Calculated properties

According to r2SCAN+U, Nb4Ta4Mn4MgO24 (P1) has a bulk modulus of 141 GPa. At the r²SCAN level, Al3CuP2Se2 (P-4m2) shows a bulk modulus of 81 GPa. According to r²SCAN, matlockite-type EuOCl has a bulk modulus of 73 GPa. At the r2SCAN+U level, MoYCa2O6 (P2_1/c) shows a bulk modulus of 150 GPa. At the r2SCAN+rVV10 level, La2SbAs (R-3m) shows a bulk modulus of 64 GPa. At the r²SCAN level, Ga2AuCuCa (I-4m2) shows a bulk modulus of 78 GPa. At the r²SCAN level, Tl2Ag3P3O12 (C2/c) shows a bulk modulus of 84 GPa. At the r²SCAN level, Ru5MoV6 (Cmmm) shows a bulk modulus of 251 GPa. According to r²SCAN, GaZn (Cmcm) has a bulk modulus of 74 GPa. At the r²SCAN level, Ni8Y3Ca (R3m) shows a bulk modulus of 122 GPa. According to r²SCAN, ZrRu4Al3 (P4/mmm) has a bulk modulus of 210 GPa. At the r²SCAN level, NiV3P4 (Pm) shows a bulk modulus of 128 GPa. According to r²SCAN, La3Mg2Zn9 (Immm) has a bulk modulus of 63 GPa. At the r²SCAN level, Ru4La3P4 (Immm) shows a bulk modulus of 138 GPa. According to r²SCAN, Pd7Sb (Fm-3m) has a bulk modulus of 175 GPa. At the r²SCAN level, ReInBa2O6 (Fm-3m) shows a bulk modulus of 160 GPa. At the r²SCAN level, Hf3GeO8 (I-42m) shows a bulk modulus of 229 GPa. At the r²SCAN level, NbPt5Zn4 (P4/mmm) shows a bulk modulus of 205 GPa. At the r²SCAN level, GaZn4 (C2/m) shows a bulk modulus of 73 GPa. At the r²SCAN level, Al3InZn4La2 (P-4m2) shows a bulk modulus of 75 GPa. According to r²SCAN, Ti5HfC5 (C2/m) has a bulk modulus of 220 GPa. According to r²SCAN, Ag6Mg5Sc (Immm) has a bulk modulus of 72 GPa. At the r2SCAN+rVV10 level, YCl3·6H2O (P2/c) shows a bulk modulus of 28 GPa. According to r²SCAN, Hf6RuSn2 (P-62m) has a bulk modulus of 127 GPa.